DFT results

We ran MACE-MPA-0 (machine-learned potential) on AlAs2GaInP (space group Cm) and found that its cell volume per atom is 24.4 A^3/atom. We ran optB88-vdW on GeSc2Te4 (space group R3m) and found that its DOS within ~0.2 eV of EF is 0.185 states/eV per atom.